Calculated properties

Formula & System & Functional & Remark & Theoretical host bandgap before doping [eV] \\
\hline
In2O3 (Ia-3) with Ta on 3.12% of the In sites (9.5×10²⁰ cm⁻³) & periodic array of neutral dopants, site beside 6 O, at the undoped r2SCAN lattice, site symmetry 2, no spin-orbit coupling & LAK on r2SCAN geometries & not checked against measurements & 1.913 \\